First-principles data

r2SCAN+rVV10 run on PtTeS (space group P3m1, trigonal) finished: net spin moment = 0.00 Bohr magnetons per atom
DFT-r2SCAN run on Zn2Al intermetallic (space group Cmmm, orthorhombic) finished: net spin moment = 0.00 Bohr magnetons per atom
r2SCAN+rVV10 run on potassium zirconium telluride KZr2Te6 (space group Immm, orthorhombic) finished: net spin moment = 0.00 Bohr magnetons per atom
DFT-r2SCAN run on strontium magnesium antimonide SrMgSb2 (space group P4/nmm, tetragonal) finished: net spin moment = 0.00 Bohr magnetons per atom
r2SCAN+rVV10 run on barium ruthenium nitride Ba3RuN3 (space group P63/m, hexagonal) finished: net spin moment = 0.00 Bohr magnetons per atom
DFT-r2SCAN run on Ca2La2O(BO3)2F2 (space group P-62m) finished: net spin moment = 0.00 Bohr magnetons per atom
r2SCAN+rVV10 run on lanthanum nickel zinc germanide LaNiZnGe2 (space group I-4m2, tetragonal) finished: net spin moment = 0.00 Bohr magnetons per atom
r2SCAN+rVV10 run on K4S3Cl2 (space group Pmc21) finished: net spin moment = 0.00 Bohr magnetons per atom
r2SCAN+rVV10 run on calcium osmium aluminum boride CaOs2Al2B (space group P4/mmm, tetragonal) finished: net spin moment = 0.00 Bohr magnetons per atom
r2SCAN+rVV10 run on Cs3K(TeO3)2 (space group P-3m1) finished: net spin moment = 0.00 Bohr magnetons per atom
DFT-r2SCAN run on La4BC5 (space group Cmmm, orthorhombic) finished: net spin moment = 0.00 Bohr magnetons per atom
DFT-r2SCAN run on dipotassium sulfate (K2SO4) (space group Fddd, orthorhombic) finished: net spin moment = 0.00 Bohr magnetons per atom
DFT-r2SCAN run on antiperovskite Mg3AsN finished: net spin moment = 0.00 Bohr magnetons per atom
DFT-PBEsol run on LaYCd2In2 intermetallic (space group P3m1, trigonal) finished: net spin moment = 0.00 Bohr magnetons per atom
DFT-r2SCAN run on copper tungsten oxide CuW3O9 (space group P4/mmm, tetragonal) (remark: the magnetic order is undecided) finished: net spin moment = 0.03 Bohr magnetons per atom
r2SCAN+rVV10 run on ordered TlW0.5Mo0.5O4 (space group P3, trigonal) finished: net spin moment = 0.00 Bohr magnetons per atom
DFT-r2SCAN run on Li3Cu intermetallic (space group Fm-3m, cubic) finished: net spin moment = 0.00 Bohr magnetons per atom
r2SCAN+rVV10 run on rubidium hafnium iodide Rb2HfI6 (space group P21/c, monoclinic) finished: net spin moment = 0.00 Bohr magnetons per atom
DFT-r2SCAN run on BaMg2Pd intermetallic (space group Cmcm, orthorhombic) finished: net spin moment = 0.00 Bohr magnetons per atom
DFT-r2SCAN run on Nb3Os intermetallic (space group P4/mmm, tetragonal) finished: net spin moment = 0.00 Bohr magnetons per atom
DFT-r2SCAN run on HfZrCu intermetallic (space group Ima2, orthorhombic) finished: net spin moment = 0.00 Bohr magnetons per atom
DFT-r2SCAN run on Y3ScZn4 (space group Im-3m) finished: net spin moment = 0.00 Bohr magnetons per atom
DFT-r2SCAN run on KBeBO3 (space group C2/m, monoclinic) finished: net spin moment = 0.00 Bohr magnetons per atom
r2SCAN+rVV10 run on lithium silver oxide LiAgO2 (space group Pnma, orthorhombic) finished: net spin moment = 0.00 Bohr magnetons per atom